DFT results

cubic Fr$_2$LiTlF$_6$ (francium lithium thallium fluoride) [#225] / r²SCAN / splitting of the top two valence bands 0.00 eV
tetragonal Ba$_2$Pt$_3$CuGe$_4$ (barium platinum copper germanide) [#115] / r²SCAN / density ρ 9.74 g cm⁻³
YMn2B2 [I4/mmm] / r²SCAN / G 107 GPa / elastic modulus (E) 248 GPa / Poisson ratio (ν) 0.16 / density ρ 5.88 g cm⁻³ / K 122 GPa / A^U 0.63
Ag5Rh2F12 [C2/m] / r²SCAN / calculated smallest direct gap 0.65 eV